Computed values

A two-dimensional crystal of ordered In0.5Ga0.5Se (space group No. 156) (4-layer-thick film) was studied in PBE+D3(BJ) (remark: doubtful), where its EA equals 4.98 eV.